Computed values

Formula	Space group	System	Method	Remark	Result
ordered Mg0.25Zn0.75O	I-42m	+1.5% equibiaxial strain in (001), other strain components zero	DFT (PBE)	-	strain energy per atom 4.127 meV per atom; ⟨σ_∥⟩ (tension positive) 3.725 GPa
ordered In0.5Ga0.5AlSe3	R3	uniaxial [11-20] strain of -1%	PET-MAD-S 1.6 (machine-learned potential)	-	strain energy per atom 0.636 meV per atom; uniaxial stress σ (positive in tension) -0.927 GPa
ordered Zn2Ge0.5Si0.5O4	I-4	uniaxial [001] strain of -0.75%	rigid-ion Morse (force field)	-	strain energy per atom 0.138 meV per atom; uniaxial stress σ (positive in tension) -0.499 GPa
Th2S3-type Ti2O3	-	+2% (001) biaxial strain	DFT (PBE)	-	strain energy per atom 9.907 meV per atom; ⟨σ_∥⟩ (tension positive) 8.658 GPa
ordered Ge0.375Si0.625	Pm	uniaxial [100] strain of -0.8%	GFN1-xTB (tight binding)	-	strain energy per atom 0.524 meV per atom; uniaxial stress σ (positive in tension) -0.915 GPa
WMoS3Se	Cm	+2.25% shear strain between [001] and [010]	GFN1-xTB (tight binding)	doubtful: it relaxed to a cell whose proportions differ from the given one's by over 8%	strain energy per atom 1.928 meV per atom; σ_shear 1.560 GPa
Ba2BiTaO6	R-3	-2% biaxial strain in the (0001) plane	revTPSS	-	strain energy per atom 9.105 meV per atom; ⟨σ_∥⟩ (tension positive) -4.364 GPa
Ba2TiSnO6	P4/mmm	-3% equibiaxial strain in (001), other strain components zero	DFT (PBE)	doubtful	strain energy per atom 31.79 meV per atom
Ag6ZnSn	Pmm2	+1.2% (100) biaxial strain	DFT (PBEsol)	doubtful	strain energy per atom 2.174 meV per atom
W3MoO12	P4/mmm	-1% biaxial strain in the (001) plane	SevenNet-0 (machine-learned potential)	-	strain energy per atom 5.556 meV per atom; ⟨σ_∥⟩ (tension positive) -6.363 GPa
BaSe3	P-421m	+2.25% (001) biaxial strain	DFT (PBEsol)	-	strain energy per atom 6.133 meV per atom; ⟨σ_∥⟩ (tension positive) 1.616 GPa
CdSnO3	R32	-3% (0001) biaxial strain	MACE-MPA-0 (machine-learned potential)	-	strain energy per atom 20.72 meV per atom; ⟨σ_∥⟩ (tension positive) -8.365 GPa
ordered Cd0.5Hg0.5S0.875Se0.125	Pm	+1% equibiaxial strain in (001), other strain components zero	DFT (PBEsol)	-	strain energy per atom 2.004 meV per atom; ⟨σ_∥⟩ (tension positive) 1.259 GPa
ThGa2	I41/amd	-0.8% (001) biaxial strain	MACE-MPA-0 (machine-learned potential)	-	strain energy per atom 1.827 meV per atom; ⟨σ_∥⟩ (tension positive) -1.659 GPa
BaSrTi2O6	R3m	-0.75% biaxial strain in the (0001) plane	rigid-ion Morse (force field)	doubtful	strain energy per atom 1.684 meV per atom; ⟨σ_∥⟩ (tension positive) -2.929 GPa
MgZn4S5	R3m	-3% biaxial strain in the (0001) plane	PET-OMat-S (machine-learned potential)	-	strain energy per atom 16.62 meV per atom; ⟨σ_∥⟩ (tension positive) -4.410 GPa
B1 ScN	-	+2.4% (001) biaxial strain	SCAN	-	strain energy per atom 14.90 meV per atom; ⟨σ_∥⟩ (tension positive) 9.696 GPa
YNbO4	P21/c	-1.5% biaxial strain in the (100) plane	DFT (LDA)	-	strain energy per atom 5.492 meV per atom; ⟨σ_∥⟩ (tension positive) -4.557 GPa
NiAl7	I4/mmm	+2.4% (001) biaxial strain	MEAM (force field)	-	strain energy per atom 6.730 meV per atom; ⟨σ_∥⟩ (tension positive) 2.902 GPa
half-Heusler HfNiSn	-	uniaxial [111] strain of -4.5%	DFT (PBE)	-	strain energy per atom 23.94 meV per atom; uniaxial stress σ (positive in tension) -8.934 GPa
Cd2Ta2O7	Fd-3m	+3% biaxial strain in the (110) plane	SevenNet-l3i5 (machine-learned potential)	-	strain energy per atom 20.61 meV per atom; ⟨σ_∥⟩ (tension positive) 8.122 GPa
calcite-type ZnCO3	-	uniaxial [0001] strain of -3.6%	PET-MAD-S 1.6 (machine-learned potential)	-	strain energy per atom 4.665 meV per atom; uniaxial stress σ (positive in tension) -4.504 GPa
HfSTe	-	free-standing 2D crystal, strained +2.4% along both in-plane axes	PET-MAD-S 1.6 (machine-learned potential)	-	strain energy per atom 11.53 meV per atom; mean in-plane 2D stress (positive = tensile) 1.714 N/m
WGeSi	Cmcm	+2% (010) biaxial strain	PET-OMAD-S (machine-learned potential)	-	strain energy per atom 14.99 meV per atom; ⟨σ_∥⟩ (tension positive) 8.198 GPa